* RbNaTiO3 in C2/c: r2SCAN average QTAIM atomic volume of Rb 24.3 Å^3, average QTAIM atomic volume of Na 8.2 Å^3, average QTAIM atomic volume of Ti 7.6 Å^3, average QTAIM atomic volume of O 16.4 Å^3
* Sc₄RhAu₃ in Pmmm: r2SCAN average QTAIM atomic volume of Sc 10.8 Å^3, average QTAIM atomic volume of Rh 25.2 Å^3, average QTAIM atomic volume of Au 27.1 Å^3
* ErCo₄B₄ in P4₂/nmc: r2SCAN average QTAIM atomic volume of Er 12.7 Å^3, average QTAIM atomic volume of Co 10.1 Å^3, average QTAIM atomic volume of B 8.1 Å^3
* LaP5 in P21/m: r2SCAN average QTAIM atomic volume of La 21.9 Å^3, average QTAIM atomic volume of P 21.9 Å^3
* Sc2Al3 in Fdd2: r2SCAN average QTAIM atomic volume of Sc 12.7 Å^3, average QTAIM atomic volume of Al 23.5 Å^3
* Pt₈Cu₂Sb in C2/m: r2SCAN average QTAIM atomic volume of Pt 16.4 Å^3, average QTAIM atomic volume of Cu 10.3 Å^3, average QTAIM atomic volume of Sb 14.5 Å^3
* MgMn(SeO₄)₂ in I-4m2: r²SCAN+U average QTAIM atomic volume of Mg 5.1 Å^3, average QTAIM atomic volume of Mn 9.4 Å^3, average QTAIM atomic volume of Se 7.9 Å^3, average QTAIM atomic volume of O 13.9 Å^3
* Ca₃ZrPd₄ in P4/mmm: r2SCAN average QTAIM atomic volume of Ca 13.7 Å^3, average QTAIM atomic volume of Zr 14.2 Å^3, average QTAIM atomic volume of Pd 28.1 Å^3
* SrIr3P2 in C2/m: r2SCAN average QTAIM atomic volume of Sr 15.3 Å^3, average QTAIM atomic volume of Ir 18.1 Å^3, average QTAIM atomic volume of P 14.1 Å^3
* Au₂SnBi in R-3m: r2SCAN average QTAIM atomic volume of Au 25.6 Å^3, average QTAIM atomic volume of Sn 20.3 Å^3, average QTAIM atomic volume of Bi 25.2 Å^3
* BaNbF₇ in Pa-3: r2SCAN average QTAIM atomic volume of Ba 22.8 Å^3, average QTAIM atomic volume of Nb 8.4 Å^3, average QTAIM atomic volume of F 12.9 Å^3
* YPd₃Zn₂ in P6/mmm: r2SCAN average QTAIM atomic volume of Y 16.8 Å^3, average QTAIM atomic volume of Pd 20.0 Å^3, average QTAIM atomic volume of Zn 13.3 Å^3
* CdSnGeO5 in C2/c: r2SCAN average QTAIM atomic volume of Cd 15.2 Å^3, average QTAIM atomic volume of Sn 9.7 Å^3, average QTAIM atomic volume of Ge 7.8 Å^3, average QTAIM atomic volume of O 13.8 Å^3
* Fr₂AmTe₃O₁₂ in R-3m: r2SCAN average QTAIM atomic volume of Fr 39.5 Å^3, average QTAIM atomic volume of Am 15.7 Å^3, average QTAIM atomic volume of Te 8.5 Å^3, average QTAIM atomic volume of O 14.6 Å^3
* Y₂ZnSb in Amm2: r²SCAN+rVV10 average QTAIM atomic volume of Y 18.1 Å^3, average QTAIM atomic volume of Zn 27.7 Å^3, average QTAIM atomic volume of Sb 36.4 Å^3
* Y₂Ni₃ in Cmce: r2SCAN average QTAIM atomic volume of Y 15.8 Å^3, average QTAIM atomic volume of Ni 18.3 Å^3
* La₂Fe₄Co₁₃ in R3m: r2SCAN average QTAIM atomic volume of La 19.5 Å^3, average QTAIM atomic volume of Fe 11.7 Å^3, average QTAIM atomic volume of Co 13.2 Å^3
* ZrMo₆S₈ in R-3: r2SCAN average QTAIM atomic volume of Zr 14.5 Å^3, average QTAIM atomic volume of Mo 13.1 Å^3, average QTAIM atomic volume of S 21.1 Å^3
* Sc₄Ir₂CuZn in R-3m: r2SCAN average QTAIM atomic volume of Sc 10.5 Å^3, average QTAIM atomic volume of Ir 28.9 Å^3, average QTAIM atomic volume of Cu 18.1 Å^3, average QTAIM atomic volume of Zn 18.4 Å^3
* EuAg₄Sb₂ in R-3m: r2SCAN average QTAIM atomic volume of Eu 21.2 Å^3, average QTAIM atomic volume of Ag 19.5 Å^3, average QTAIM atomic volume of Sb 29.9 Å^3
* AcNbVO₆ in C2: r²SCAN+U average QTAIM atomic volume of Ac 22.5 Å^3, average QTAIM atomic volume of Nb 8.9 Å^3, average QTAIM atomic volume of V 6.8 Å^3, average QTAIM atomic volume of O 14.6 Å^3
* ZrMn₆Si₆ in P6/mmm: r2SCAN average QTAIM atomic volume of Zr 13.1 Å^3, average QTAIM atomic volume of Mn 11.0 Å^3, average QTAIM atomic volume of Si 15.0 Å^3
* Mg₃Pd₅Ag in P6₃/mcm: r2SCAN average QTAIM atomic volume of Mg 5.5 Å^3, average QTAIM atomic volume of Pd 21.4 Å^3, average QTAIM atomic volume of Ag 18.1 Å^3
* C₁₀H₁₂ClN₃O₃S in Cc: r²SCAN+rVV10 average QTAIM atomic volume of C 10.7 Å^3, average QTAIM atomic volume of H 5.0 Å^3, average QTAIM atomic volume of O 16.8 Å^3, average QTAIM atomic volume of N 13.6 Å^3, average QTAIM atomic volume of S 5.8 Å^3, average QTAIM atomic volume of Cl 34.6 Å^3
* UO₂(O₂)·4H₂O in C2/c: r²SCAN+rVV10 average QTAIM atomic volume of U 14.3 Å^3, average QTAIM atomic volume of O 16.4 Å^3, average QTAIM atomic volume of H 1.6 Å^3
* KCoTiSe3 in P21/m: r2SCAN average QTAIM atomic volume of K 21.4 Å^3, average QTAIM atomic volume of Co 13.2 Å^3, average QTAIM atomic volume of Ti 9.9 Å^3, average QTAIM atomic volume of Se 31.5 Å^3
* Y₃PdGa₃Si₂ in P-62m: r2SCAN average QTAIM atomic volume of Y 15.6 Å^3, average QTAIM atomic volume of Pd 21.7 Å^3, average QTAIM atomic volume of Ga 18.4 Å^3, average QTAIM atomic volume of Si 24.9 Å^3
* La₆IrSe₃S₂ in C2/m: r²SCAN+rVV10 average QTAIM atomic volume of La 22.7 Å^3, average QTAIM atomic volume of Ir 33.7 Å^3, average QTAIM atomic volume of Se 32.8 Å^3, average QTAIM atomic volume of S 28.5 Å^3
* In₂AlAsSe₃ in Cm: r²SCAN+rVV10 average QTAIM atomic volume of In 21.4 Å^3, average QTAIM atomic volume of Al 6.9 Å^3, average QTAIM atomic volume of As 35.0 Å^3, average QTAIM atomic volume of Se 35.3 Å^3
* CaMn2O6 in C2/m: r²SCAN+U average QTAIM atomic volume of Ca 12.1 Å^3, average QTAIM atomic volume of Mn 6.5 Å^3, average QTAIM atomic volume of O 13.5 Å^3
* KAg₂LaCl₆ in R3: r²SCAN+rVV10 average QTAIM atomic volume of K 21.0 Å^3, average QTAIM atomic volume of Ag 19.6 Å^3, average QTAIM atomic volume of La 21.3 Å^3, average QTAIM atomic volume of Cl 31.9 Å^3
* V₂MoAl in P4/mmm: r2SCAN average QTAIM atomic volume of V 12.2 Å^3, average QTAIM atomic volume of Mo 19.6 Å^3, average QTAIM atomic volume of Al 13.5 Å^3